Sr2RuZn6 (P-3m1) | DFT-r2SCAN | volume per atom 19.9 Å^3/atom
Fe2CoCuN (P4/mmm) | DFT-r2SCAN | volume per atom 10.7 Å^3/atom
VPd4Cu (Pmmm) | DFT-r2SCAN | volume per atom 14.2 Å^3/atom
Y5Co3 (I4/mcm) | DFT-r2SCAN | volume per atom 23.1 Å^3/atom
AcSbS (P4/nmm) | r2SCAN+rVV10 | volume per atom 28.4 Å^3/atom
LiPd7 (Fm-3m) | DFT-r2SCAN | volume per atom 14.6 Å^3/atom
ErPuI6 (R-3) | r2SCAN+rVV10 | volume per atom 41.4 Å^3/atom
La2ZnSi (Imm2) | DFT-r2SCAN | volume per atom 24.9 Å^3/atom
Mg5Ru (C2/m) | DFT-r2SCAN | volume per atom 19.3 Å^3/atom
ScAg3In (Cmcm) | DFT-r2SCAN | volume per atom 18.7 Å^3/atom
Nb5Ge3 (P63/mcm) | DFT-r2SCAN | volume per atom 16.9 Å^3/atom
L10 NiCu | DFT-r2SCAN | volume per atom 10.9 Å^3/atom
MoSi (P2_13) | DFT-r2SCAN | volume per atom 14.3 Å^3/atom
BaTlInAs2 (C2/m) | r2SCAN+rVV10 | volume per atom 30.2 Å^3/atom
SrY2Mg3 (P4/mmm) | DFT-r2SCAN | volume per atom 30.5 Å^3/atom
Y2Zn7Al (P-4m2) | DFT-r2SCAN | volume per atom 17.8 Å^3/atom